Simulation summary

We ran transition-state theory on ωB97M-V//r2SCAN+rVV10 on tetrakis(dimethylamido)hafnium adsorbed on a full inhibitor layer of dichlorodimethylsilane (bound by SiMe2Cl2 + H* → SiC2H6Cl* + HCl; 3.3 per nm²) on amorphous HfO2 film surface with an areal OH density of 6.7/nm² (A = 1.19 nm² per cell) (remark: not checked against measurements; one patch of a glass that a learned potential made; with estimated vibrations) and found that its Arrhenius activation energy of molecular desorption (250 °C) is 0.81 eV, its log10 of the rate constant of molecular desorption in s⁻¹ (150 °C) is 9.4, its log10 of the rate constant of molecular desorption in s⁻¹ (250 °C) is 11.3 and its log10 of the rate constant of molecular desorption in s⁻¹ (350 °C) is 12.5.